Calculated properties

With LDA, we obtain for the neutral point defect Va_Br in ordered Zr0.5Ti0.5Br1.5Cl1.5 (P31m, No. 157) (24 atoms/cell) an electronic density of states near the Fermi level (within about 0.4 eV) of 0.495 states/eV per atom, a spin polarisation in the vicinity of the Fermi level of 54.08 %, a total magnetic moment per cell of 2.049 Bohr magnetons and a maximum site-projected spin moment of 0.701 Bohr magnetons.
Calculations on the neutral point defect Va_N in tungsten mononitride (P63mc, No. 186) (36 atoms/cell) with PBEsol yield an electronic density of states near the Fermi level (within about 0.4 eV) of 0.649 states/eV per atom.
Calculations on the point defect Au_Ag in AgLi2Sn (F-43m, No. 216) (on 1 of 8 sublattice sites) with PBE yield an electronic density of states near the Fermi level (within about 0.4 eV) of 0.262 states/eV per atom.
Calculations on ordered In0.8Ga0.2Te (R-3m, No. 166) with PW91 yield an electronic density of states near the Fermi level (within about 0.4 eV) of 0.455 states/eV per atom, a G_Hill of 17.02 GPa, a Hill-averaged Young's modulus of 44.71 GPa, an elastic stiffness constant C11 of 64.34 GPa, an elastic stiffness constant C12 of 29.09 GPa and an elastic stiffness constant C13 of 29.04 GPa.
Calculations on the point defect Se_S (site 3 of 6) in S6SnW2 (P3m1, No. 156) (on 1 of 24 sublattice sites) with PBE+D3(BJ) yield an electronic density of states near the Fermi level (within about 0.4 eV) of 0.091 states/eV per atom.
Calculations on the point defect Pt_Ru in IrRu (R-3m, No. 166) (on 1 of 16 sublattice sites) with r²SCAN yield an electronic density of states near the Fermi level (within about 0.4 eV) of 0.907 states/eV per atom.
With PBE+rVV10L, we obtain for the neutral point defect Va_S (site 3 of 8) in MoNbS8W2 (P3m1, No. 156) (36 atoms/cell) (remark: doubtful) an electronic density of states near the Fermi level (within about 0.4 eV) of 0.214 states/eV per atom.
With revTPSS, we obtain for Al6Cu2Pt (P-3m1, No. 164) an electronic density of states near the Fermi level (within about 0.4 eV) of 0.299 states/eV per atom.
With PBEsol, we obtain for the point defect Al_Si in nickel monosilicide (Pmmn, No. 59) (with 6.25% aluminum) an electronic density of states near the Fermi level (within about 0.4 eV) of 0.250 states/eV per atom.
Calculations on the point defect Co_Mn in B2 MnPd (Pm-3m, No. 221) (on 1 of 16 sublattice sites) with r²SCAN yield an electronic density of states near the Fermi level (within about 0.4 eV) of 0.469 states/eV per atom, a spin polarisation in the vicinity of the Fermi level of 2.82 %, a total magnetic moment per cell of 2.728 Bohr magnetons and a maximum site-projected spin moment of 4.178 Bohr magnetons.
Calculations on the point defect N_O (next to 1 Fe and 1 Ta) in barium iron tantalate (P4/mmm, No. 123) (with 16.7% nitrogen) with PBEsol yield an electronic density of states near the Fermi level (within about 0.4 eV) of 0.197 states/eV per atom, a spin polarisation in the vicinity of the Fermi level of -42.91 %, a total magnetic moment per cell of 3.27 Bohr magnetons and a maximum site-projected spin moment of 2.616 Bohr magnetons.
With r²SCAN, we obtain for C substituting for B (7-fold site) in FeB4 (Pnnm) (6.25% C) an electronic density of states near the Fermi level (within about 0.4 eV) of 0.310 states/eV per atom.
With r2SCAN+D3(BJ), we obtain for a neutral S vacancy (site 3 of 8) in NbWMo2S8 (P1) (24-atom cell) an electronic density of states near the Fermi level (within about 0.4 eV) of 0.273 states/eV per atom.
With vdW-DF, we obtain for the point defect Sb_Se in HfSeTe (P3m1, No. 156) (on 1 of 9 sublattice sites) an electronic density of states near the Fermi level (within about 0.4 eV) of 0.237 states/eV per atom.
With r2SCAN+rVV10, we obtain for the neutral point defect Ni_S in trinickel tetrasulfide (I41/amd, No. 141) (28 atoms/cell) an electronic density of states near the Fermi level (within about 0.4 eV) of 0.501 states/eV per atom.
With r²SCAN, we obtain for Y substituting for Lu in fluorite-type LuH2 (Fm-3m) (1 in 8) an electronic density of states near the Fermi level (within about 0.4 eV) of 0.186 states/eV per atom.